DFT results

1. Hf2TiCN2 in I4/mmm, on the lattice of Hf2ZrCN2: PBEsol+DMFT maximum dynamically screened moment of a d shell in the paramagnetic state 0.114 Bohr magnetons, highest instantaneous on-site magnetic moment of the d electrons 1.472 Bohr magnetons, m*/m_band 1.085
2. TiPS in P4/nmm: PBEsol+DMFT maximum dynamically screened moment of a d shell in the paramagnetic state 0.120 Bohr magnetons, highest instantaneous on-site magnetic moment of the d electrons 1.548 Bohr magnetons, m*/m_band 1.142
3. Y2CrN in R-3m, +3% equibiaxial strain in (0001), other strain components zero: PBEsol+DMFT maximum dynamically screened moment of a d shell in the paramagnetic state 4.787 Bohr magnetons, highest instantaneous on-site magnetic moment of the d electrons 4.813 Bohr magnetons
4. RuCo2Ni2 in R-3m: PBEsol+DMFT maximum dynamically screened moment of a d shell in the paramagnetic state 0.979 Bohr magnetons, highest instantaneous on-site magnetic moment of the d electrons 1.691 Bohr magnetons, m*/m_band 2.327
5. BaRu2AsP in I4mm: PBEsol+DMFT maximum dynamically screened moment of a d shell in the paramagnetic state 0.059 Bohr magnetons, highest instantaneous on-site magnetic moment of the d electrons 1.449 Bohr magnetons, m*/m_band 1.110
6. MgScCoNi3 in R3m: PBEsol+DMFT maximum dynamically screened moment of a d shell in the paramagnetic state 0.600 Bohr magnetons, highest instantaneous on-site magnetic moment of the d electrons 1.474 Bohr magnetons, m*/m_band 1.671
7. PtNi5 in P-6m2, +1.5% equibiaxial strain in (0001): PBEsol+DMFT maximum dynamically screened moment of a d shell in the paramagnetic state 0.431 Bohr magnetons, highest instantaneous on-site magnetic moment of the d electrons 1.050 Bohr magnetons, m*/m_band 2.495
8. Fe4Ag5 in I4/mmm, lattice fixed to that of Fe4Pt5: PBEsol+DMFT maximum dynamically screened moment of a d shell in the paramagnetic state 2.315 Bohr magnetons, highest instantaneous on-site magnetic moment of the d electrons 2.620 Bohr magnetons